formula; space group; system; theory; remark; result
MoCrSb4; Cm; +1.2% biaxial strain in the (001) plane; r2SCAN; -; magnetic moment 0.0 μB/atom
SrCu2Se4; I41/a; +2.4% biaxial strain in the (001) plane; PET-OMat-S (machine-learned potential); -; volume 26 Å³/atom
WRhCoCu; F-43m; -; WC; doubtful; magnetic moment 0.2 μB/atom
WPtSe2Te2; -; nanosheet; PBEsol; doubtful; work function 4.6 eV
CsKBi3; Fmmm; -; PBEsol; -; volume 43 Å³/atom
HfNiSi2; Cmcm; -; r²SCAN+rVV10; -; density of states within about 0.2 eV of the Fermi level 0.176 states/eV per atom
CaHfN2; P4/nmm; -; r2SCAN; -; median energy of the optical transitions 6.222 eV
Ru2Sn3Pb; Fmm2; -; PBEsol; -; elastic Debye temperature 296.8 K
UAuGa; P63/mmc; -; PBEsol+D3(BJ)-ATM; -; formation energy -0.2 eV/atom
Bi3SbV4O16; P2; -; PBEsol; doubtful: two programs disagree under PBEsol; hole mass (harmonic mean over directions) 1.590 m_e
Zr2RuGe2; P4/mbm; -0.5% uniaxial strain along [110]; PBEsol; -; "density of states within about 0.2 eV of the Fermi level 0.336 states/eV per atom; energy relative to the unstrained cell 0.352 meV/atom; uniaxial stress, positive in tension -1.356 GPa"
Au2AlGaSe4; I-4; -; r²SCAN0; -; computed band gap 1.6 eV
CsRbAg2SSe; Amm2; -; PBEsol; -; electron effective mass 0.45 m_e
TlSeS; P21/c; -; HSE06; -; "density 5.852 g/cm³; mean distance to the nearest neighbour 2.472 Å; lattice constant a 5.283 Å; lattice constant b 9.605 Å; lattice constant c 7.055 Å; β of the conventional cell 90.15 °"
AgCu2Bi4; R-3m; -; HSE06; -; formation energy 0.1 eV/atom
Ti2SiGe; C2/m; -0.5% biaxial strain in the (100) plane; PET-OMat-S (machine-learned potential); -; volume 15 Å³/atom